Compound & Space group & Theory & Result \\
\hline
Pt$_5$La$_3$Si & Imma, orthorhombic & r2SCAN & La 5d partial density of states at the Fermi level per eV per La atom 0.55; La 4f partial density of states at the Fermi level per eV per La atom 0.059; Pt 5d partial density of states at the Fermi level per eV per Pt atom 0.21; Si 3p partial density of states at the Fermi level per eV per Si atom 0.46 \\
La$_2$SeF$_4$ & R$\bar{3}$m, rhombohedral & r2SCAN & electron density-of-states effective mass 4.3 m0; N$_C$ (300 K) 2.2e+20 cm⁻³; E$_{CB2}$ − E$_{CB1}$ 0.14 eV; m$_h$* 1.5 m0; hole density-of-states effective mass 4.2 m0; effective valence band density of states (300 K) 2.2e+20 cm⁻³ \\
Nb$_3$IrTe$_6$ & P6$_3$22, hexagonal & r2SCAN & interband ε$_2$ at 0.5 eV 26; interband ε$_2$ at 0.75 eV 18; interband ε$_2$ at 1 eV 19; interband ε$_2$ at 1.25 eV 16; interband ε$_2$ at 1.5 eV 20; interband ε$_2$ at 2 eV 11 \\
In$_2$Au$_{15}$Y$_2$ & R$\bar{3}$m, rhombohedral & r2SCAN & intraband plasma frequency 4.34 eV; rms Fermi velocity ⟨v_F²⟩^(1/2) 6.64 ×10⁵ m/s; resistivity–mean free path product (ρλ) 18.3 ×10⁻¹⁶ Ω m²; ω$_p$,min 4.14 eV; plasma frequency along the direction where it is highest 4.44 eV; resistivity–mean free path product along the best axis 17.4 ×10⁻¹⁶ Ω m² \\
AgPdO(AsO4) & C2/c & r2SCAN & intraband plasma frequency 0.34 eV; rms Fermi velocity ⟨v_F²⟩^(1/2) 0.84 ×10⁵ m/s; resistivity–mean free path product (ρλ) 399 ×10⁻¹⁶ Ω m²; ω$_p$,min 0.25 eV; plasma frequency along the direction where it is highest 0.42 eV; resistivity–mean free path product along the best axis 258 ×10⁻¹⁶ Ω m² \\
AgRh$_2$La$_2$ & P4/mbm, tetragonal & r2SCAN & V$_{zz}$(Ag) 13.6 ×10²¹ V/m²; η of the EFG at Ag 0.00 \\
alpha-lithium amidoborane & - & r²SCAN+rVV10 & V$_{zz}$(Li) -0.23 ×10²¹ V/m²; η of the EFG at Li 0.30; absolute value of the nuclear quadrupole coupling constant of lithium 0.221 MHz; highest ν$_{NQR}$(Li) 0.112 MHz; V$_{zz}$(B) 0.25 ×10²¹ V/m²; η of the EFG at B 0.85 \\
N$_2$O$_3$ (dinitrogen trioxide) & P2$_1$2$_1$2$_1$, orthorhombic & r²SCAN+rVV10 shifted to the HSE06 gap & zero-frequency electronic refractive index 1.85; high-frequency dielectric constant 3.44; n(589 nm) 1.99; double refraction at long wavelengths 0.175; optical birefringence at 589 nm 0.277; ν$_d$ 5.4 \\
GaY$_3$ & Immm, orthorhombic & r2SCAN & bulk modulus 51 GPa \\
Zn$_2$Rh$_3$Ru & P4/mmm, tetragonal & r2SCAN & intraband plasma frequency 5.49 eV; rms Fermi velocity ⟨v_F²⟩^(1/2) 5.14 ×10⁵ m/s; resistivity–mean free path product (ρλ) 8.87 ×10⁻¹⁶ Ω m²; ω$_p$,min 3.86 eV; plasma frequency along the direction where it is highest 6.15 eV; resistivity–mean free path product along the best axis 7.08 ×10⁻¹⁶ Ω m² \\
Ba3ScU2O9 & Cm & r²SCAN+U & valence band edge splitting ΔE$_v$ between spin channels 2.68 eV; absolute difference between majority- and minority-spin CBM energies 0.21 eV \\
RhHf$_2$ & I4/mmm, tetragonal & r2SCAN & free-carrier plasma energy without interband screening 4.43 eV; smallest principal Drude plasma energy ħω_p 3.95 eV; lowest volume plasmon energy E$_p$ 9.69 eV; α$_s$ (opaque sample) 43 %; visible transmittance T$_{vis}$ at a film thickness of 10 nm 18 %; hyperbolic window width 0.00 eV \\
Al$_3$Ca$_3$SbSi$_2$O$_{14}$ & P321, trigonal & r2SCAN & average Bader volume of Ca 12.4 Å³; average Bader volume of Al 3.5 Å³; average Bader volume of Sb 8.6 Å³; average Bader volume of Si 2.8 Å³; average Bader volume of O 15.2 Å³ \\
Al$_{13}$Ag$_2$ & P$\bar{1}$, triclinic & r2SCAN & interband ε$_2$ at 0.5 eV 218; interband ε$_2$ at 0.75 eV 106; interband ε$_2$ at 1 eV 58; interband ε$_2$ at 1.25 eV 41; interband ε$_2$ at 1.5 eV 33; interband ε$_2$ at 2 eV 28 \\
AlCsTe$_3$ & P2$_1$/c, monoclinic & r²SCAN+rVV10 shifted to the HSE06 gap & calculated absorption onset energy minus bandgap 0.30 eV; energy at which direct absorption first reaches 10 per micrometre 2.61 eV; absorption coefficient at 589 nm from direct transitions 0.00 per μm; ideal solar conversion efficiency of a 0.5 micron thick PV cell without phonon-assisted absorption 13.9 % \\
Ru$_6$Nb$_3$Ta & P2$_1$/m, monoclinic & r2SCAN & intraband plasma frequency 2.38 eV; rms Fermi velocity ⟨v_F²⟩^(1/2) 2.36 ×10⁵ m/s; resistivity–mean free path product (ρλ) 22.8 ×10⁻¹⁶ Ω m²; ω$_p$,min 2.26 eV; plasma frequency along the direction where it is highest 2.52 eV; resistivity–mean free path product along the best axis 21.0 ×10⁻¹⁶ Ω m² \\
Pd3CuSb8 & R-3 & r2SCAN & Sb 5p orbital occupancy per atom 3.3; barycentre of the filled part of the Sb 5p band referenced to the Fermi energy -3.15 eV \\
Sn$_3$Co$_2$Sc$_3$ & Cmcm, orthorhombic & r2SCAN & maximum integrated spin magnetization within an atomic sphere 1.14 μB \\
C$_{14}$H$_{20}$N$_2$O$_4$ & C2/c, monoclinic & r²SCAN+rVV10 & E above hull 166 meV per atom; energy of cohesion 4.67 eV per atom; theoretical density 1.43 g/cc \\
SnCaBa$_2$Se$_4$ & P2/m, monoclinic & HSE06 & calculated band gap E$_g$ 2.13 eV \\
K$_4$GeBr$_6$ & P4/mnc, tetragonal & r²SCAN with spin–orbit coupling & magnitude of the valence-band spin splitting 0.00 meV; valence-band linear Rashba/Dresselhaus spin-splitting coefficient 0.00 eV Å; conduction-electron spin splitting 0.00 meV; conduction-band spin-splitting constant α 0.00 eV Å \\
Al$_2$ZnCa & Cmcm, orthorhombic & r2SCAN & volume-specific absorption cross-section σ$_{abs}$/V of a small sphere in H₂O (400–700 nm) 11 μm²/μm³; volume-specific absorption cross-section σ$_{abs}$/V of a small sphere in H₂O (700–1350 nm) 4.6 μm²/μm³ \\
La2Pd4Zn3Al & P-4m2 & r2SCAN & La 5d orbital occupancy per atom 2.2; barycentre of the filled part of the La 5d band referenced to the Fermi energy -2.47 eV; La 4f orbital occupancy per atom 0.2; barycentre of the filled part of the La 4f band referenced to the Fermi energy -1.93 eV; Pd 4d orbital occupancy per atom 9.4; barycentre of the filled part of the Pd 4d band referenced to the Fermi energy -3.38 eV \\
NbVPd4 & Pmmm & r2SCAN & C$_{11}$ 293 GPa; C$_{12}$ 160 GPa; C$_{13}$ 93.1 GPa; C$_{22}$ 264 GPa; C$_{23}$ 174 GPa; C$_{33}$ 322 GPa \\
Li$_5$NaBr$_6$ & C2/m, monoclinic & r²SCAN shifted to the HSE06 gap & energy at which direct absorption first reaches 1 per micrometre 6.01 eV; calculated absorption onset energy minus bandgap 0.02 eV; energy at which direct absorption first reaches 10 per micrometre 6.69 eV; absorption coefficient at 589 nm from direct transitions 0.00 per μm; ideal solar conversion efficiency of a 0.5 micron thick PV cell without phonon-assisted absorption 0.0 % \\
Ag$_2$NaCsI$_4$ & I222, orthorhombic & r²SCAN+rVV10 shifted to the HSE06 gap & a-axis refractive index at 589 nm 2.08; refractive index n$_b$ at 589 nm 2.04; refractive index along the c axis at 589 nm 1.94 \\
ZnAm6Si2S14 & P3 & r2SCAN & Zn 3d partial density of states at the Fermi level per eV per Zn atom 0.018; Am 6d partial density of states at the Fermi level per eV per Am atom 0.053; Am 5f partial density of states at the Fermi level per eV per Am atom 1.14; Si 3p partial density of states at the Fermi level per eV per Si atom 0.007; S 3p partial density of states at the Fermi level per eV per S atom 0.18 \\
Sr$_4$SbAsBr$_2$ & P2/m, monoclinic & r²SCAN+rVV10 & Sb 5s orbital occupancy per atom 1.7; centre of gravity of the occupied Sb 5s states with respect to the top of the valence band -7.78 eV; Sb 5p orbital occupancy per atom 5.0; centre of gravity of the occupied Sb 5p states with respect to the top of the valence band -0.81 eV; As 4s orbital occupancy per atom 1.8; centre of gravity of the occupied As 4s states with respect to the top of the valence band -9.07 eV \\
PuCs$_2$I$_2$Cl$_4$ & C2/m, monoclinic & r²SCAN+rVV10 & hole effective mass m$_h$* at 17° from the (001) normal 1.3 m0; b-axis hole mass m$_h$,b 3.8 m0 \\
Ba$_3$Zn$_2$B$_3$O$_9$F & Pnma, orthorhombic & r2SCAN & O 2p orbital occupancy per atom 5.2; centre of gravity of the occupied O 2p states with respect to the top of the valence band -2.74 eV; F 2p orbital occupancy per atom 5.8; centre of gravity of the occupied F 2p states with respect to the top of the valence band -3.22 eV \\
UMnI$_6$ & P$\bar{3}$1m, trigonal & r²SCAN+U+rVV10 & centre of gravity of the occupied I 5p states with respect to the top of the valence band -2.06 eV \\
SnGa$_3$Pt$_4$Ca$_2$ & P$\bar{4}$m2, tetragonal & r2SCAN & Sn 5s orbital occupancy per atom 1.3; barycentre of the filled part of the Sn 5s band referenced to the Fermi energy -8.03 eV; Sn 5p orbital occupancy per atom 2.8; barycentre of the filled part of the Sn 5p band referenced to the Fermi energy -3.88 eV \\